First-principles data

gas-phase reaction e + MoF5(NH2) → MoF4(NH2) + F⁺ + 2e
functional: ωB97M-V//ωB97X-D3(BJ)
remark: not checked against measurements
thermochemical threshold energy at 0 K: 20.46 eV

HfO2 in Pca21, substitutional N on the O site (N_O), charge +2, spin 1/2, on the O site with 3 Hf at a mean 2.10 Å, about C1 symmetry, nucleus: N with 1 O at 1.39 Å and 2 Hf at 2.10 to 2.20 Å, part of the defect and with the most spin
functional: r2SCAN on HSE06 geometries
remark: the electron may be partly the host's own
quadrupole coupling eQVzz/h of ¹⁴N: -7.10 MHz
net spin on the atom (in its Voronoi cell): 0.744 electrons

the reaction CH3CH(CH3)NC(CH2)NCH(CH3)CH3* → CH3CH(CH3)NCCH2* + CH3CH(CH3)N* on Si-terminated CoSi2(111)
functional: RPBE//rev-vdW-DF2
remark: not checked against measurements
reaction energy (each species adsorbed separately): -0.47 eV

a-SiO2 (4.1 OH/nm²), reaction O-H* + Hf(NMe2)4 → O-Hf(NMe2)3* + HNMe2 (Hf(NMe2)4 = tetrakis(dimethylamido)hafnium) at a full inhibitor layer of 1,3-dimethylimidazol-2-ylidene (bound by IMe + H* → C5H9N2*; 0.7 per nm²), 1.45 nm² supercell, gas pressure 10 Pa
functional: transition-state theory on rev-vdW-DF2//r2SCAN+rVV10
remark: not checked against measurements; from a constrained structure, not a true saddle; one patch of a glass that a learned potential made; the slab has a lower form; with estimated vibrations
log10 of the net rate per site in s⁻¹, ignoring competing reactions (150 °C): 0.4
log10 of the net rate per site in s⁻¹, ignoring competing reactions (250 °C): -0.7
log10 of the net rate per site in s⁻¹, ignoring competing reactions (350 °C): -1.4

complexation of [PtCl(OH)3(H2O)2] by Cl⁻ in water that consumes H⁺ and yields [PtCl2(OH)2(H2O)2] plus H2O
functional: ωB97M-V/SMD//B3LYP-D4 with no outer waters and a literature proton hydration energy
remark: not checked against measurements, and ωB97M-V/SMD's mean absolute error on binding constants is 8.1 log units
log10 of the equilibrium constant at 25 °C: 11.0
standard Gibbs energy of reaction at 25 °C: -62.9 kJ/mol

epitaxial Pd film lattice-matched in plane to bare W-terminated WC(0001), 1 ML film
functional: r2SCAN+rVV10
work function: 4.15 eV
shortest distance from the first layer to substrate W: 2.67 Å
Bader charge per atom of the first layer: -0.41 e
magnitude of the top layer's Hirshfeld spin moment per atom: 0.12 μB
top layer's d-band centre relative to the Fermi level: -2.68 eV

gas-phase reaction CoCl(CO)4 → CoCl(CO)3 + CO
functional: a collision-limit estimate on ωB97M(2)//PBE0-D3(BJ)
remark: not checked against measurements; far from the other functionals; a ground state's spin is unsure
log10 of an upper bound on the high-pressure rate constant in s⁻¹ (200 °C): 1.4
log10 of an upper bound on the high-pressure rate constant in s⁻¹ (300 °C): 4.4
log10 of an upper bound on the high-pressure rate constant in s⁻¹ (400 °C): 6.6

amorphous InGaZnO4, O atom (bonded to 2 In and 2 Ga; 2.75 Å from the defect) at an O vacancy holding two H (charge +2; as one H on metal and a hydroxyl; the missing O was bonded to 3 In and 1 Zn; nearest metals In at 2.0 Å, In at 2.3 Å, In at 2.4 Å, Zn at 2.4 Å and Zn at 3.0 Å)
functional: r2SCAN meta-GGA
remark: not checked against measurements; a learned potential made the glass; without the cell's charged background, about 0.2 eV higher per unit of positive charge; with the core hole its sign may differ
initial-state O 1s binding-energy shift (relative to its element's mean in the defect-free film): 0.45 eV
initial-state O 1s binding-energy shift (relative to the same atom without the defect): 0.47 eV

V_O in a-In-Ga-Zn-O (In:Ga:Zn = 1:1:4)
functional: HSE06 (relaxed in HSE06)
remark: a learned potential made the glass; not checked against measurements
standard deviation over samples of the long-range migration barrier from the deepest site (charge +2): 0.14 eV

substrate-free Hf0.5Zr0.5O2 film with a thickness of 8 cation layers, cut parallel to the (011) plane of the polar Pca21 crystal, polar axis c, Hf and Zr in alternate planes, with 1 × (O replaced by NH) on each face per 37 Å² cell, faces named by its polarization as cut
functional: r2SCAN+rVV10
remark: not checked against measurements; the film left that phase as it relaxed, and what it became depends on the search
mean cation Bader charge in cation layer 1 (counted from the polarization's positive face): 2.59 e
mean cation Bader charge in cation layer 2 (counted from the polarization's positive face): 2.62 e
mean cation Bader charge in cation layer 3 (counted from the polarization's positive face): 2.65 e
mean cation Bader charge in cation layer 4 (counted from the polarization's positive face): 2.66 e
mean cation Bader charge in cation layer 5 (counted from the polarization's positive face): 2.66 e
mean cation Bader charge in cation layer 6 (counted from the polarization's positive face): 2.65 e

Si3N4 on (001)-oriented Si, Si atom (bonded to 4 N at 1.71 to 1.81 Å; 2.4 Å from the defect's centre; 1.6 Å into the amorphous Si3N4 from the interface) at interstitial H (charge +1; 1.5 Å into the amorphous Si3N4 from the interface) in a stack
functional: r2SCAN ΔSCF on HSE06 geometries
remark: atoms' shifts narrowly missed their lab check; one small model of the interface; the frozen core made Si's shifts 12% too large in test molecules; includes this model's interface dipole
core-level Si 2p binding-energy shift (relative to the mean line inside the Si without the defect): 3.58 eV

the aqueous oxidation of the Ge-Si bond of Ge(SiH3)(OH)2-SiH3 (a cluster model of SiGe) by H2O2 with F⁻, 3 further explicit waters, etchant at 1 mol/L, its parts already together, multistep oxidation
functional: r2SCAN-D4/SMD//B3LYP-D4
remark: this method missed its lab check
Gibbs energy of the reactant complex relative to the separated reactants (25 °C): 7.8 kJ/mol
Gibbs energy of the first intermediate relative to the separated reactants (with the bond whole, 25 °C): 6.6 kJ/mol
Gibbs energy of the second transition state relative to the separated reactants (Si-O forms, Ge-Si breaks and H transfer, 25 °C): 37.7 kJ/mol
Gibbs energy of the second intermediate relative to the separated reactants (with the bond broken and nothing in its place, 25 °C): 10.4 kJ/mol
Gibbs energy of the third transition state relative to the separated reactants (Si-F breaks, 25 °C): 55.9 kJ/mol
Gibbs energy of the third intermediate relative to the separated reactants (with the bond broken and nothing in its place, 25 °C): 31.8 kJ/mol

LaRu2Al2B in P4/mmm, relaxed using the r2SCAN functional
functional: r2SCAN+SOC + Boltzmann transport with a constant mean free path
remark: the same calculation in r2SCAN missed its lab check
apparent carrier density from the size of the mean Hall coefficient at 295 K: 0.980 ×10²² cm⁻³
Hall mobility at 295 K per nm of mean free path: 2.61 cm²/(V s)

MgO in Fm-3m, interstitial H, charge +1, C3v symmetry, atom: the defect's H, with 1 O and 3 Mg as neighbours
functional: r2SCAN meta-GGA
on-site force constant (stiffest axis, with all other atoms held): 41.5 eV/Å²
on-site force constant (middle axis, with all other atoms held): 4.30 eV/Å²
on-site force constant (softest axis, with all other atoms held): 4.28 eV/Å²
harmonic zero-point energy with H less that with D: 96 meV

cyclo[C(CHC)CHCHCHCH]* → CHCHCHCHCCHC* on Ru(10-11)
functional: harmonic transition-state theory on rev-vdW-DF2
remark: this method missed its lab check on barriers
log10 of the forward rate constant in s⁻¹ (200 °C): 5.0
log10 of the forward rate constant in s⁻¹ (300 °C): 6.3
log10 of the forward rate constant in s⁻¹ (400 °C): 7.3
log10 of the backward rate constant in s⁻¹ (300 °C): 7.0

the aqueous equilibrium [Co(H2O)6]³⁺ + C2H6O7P2²⁻ ⇌ [Co(C2H6O7P2)(H2O)4]⁺ + 2 H2O, ligand, in any protonation state: 1-hydroxyethane-1,1-diphosphonate
functional: ωB97M-V/SMD//B3LYP-D4 with 12 explicit outer waters
remark: this method missed its lab check; the method's mean absolute error on like measurements is 1.8 log units
log10 of the binding constant at 25 °C: 7.3
standard Gibbs energy of reaction at 25 °C: -41.8 kJ/mol